Sc3TaPt12 (space group P4/mmm) by r2SCAN meta-GGA -> density of states within about 0.4 eV of the Fermi level 0.436 states/eV per atom
Hf3Zr3GaBi2 (space group P-62m) by WC -> density of states within about 0.4 eV of the Fermi level 0.448 states/eV per atom
Pd4Cu3As (space group I4/mmm) by DFT (PBEsol) -> density of states within about 0.4 eV of the Fermi level 0.429 states/eV per atom
Ru2CoNi3Al6 (space group P3m1), neutral Al-on-Ru antisite (next to 8 Al, 3 Ni and 3 Ru), 48-atom cell by HSE03 -> density of states within about 0.4 eV of the Fermi level 0.320 states/eV per atom
Ti<sub>2</sub>WCuAl<sub>8</sub> (space group Amm2, #38) by HSE06 hybrid DFT -> density of states within about 0.4 eV of the Fermi level 0.323 states/eV per atom
Hf3Ti2In3 (space group P63/mcm) by rVV10 -> density of states within about 0.4 eV of the Fermi level 1.069 states/eV per atom
Fe<sub>6</sub>IrGa (space group R-3m, #166), mercury incorporated on the gallium sublattice (HgGa), 1 in 4 by r2SCAN meta-GGA -> density of states within about 0.4 eV of the Fermi level 0.495 states/eV per atom, spin polarisation near the Fermi level -26.38 %, net spin moment of the cell 67.98 μB, largest spin moment on one atom 2.921 μB
ScPt<sub>2</sub>Ag (space group I4/mmm, #139) by r2SCAN meta-GGA -> density of states within about 0.4 eV of the Fermi level 0.332 states/eV per atom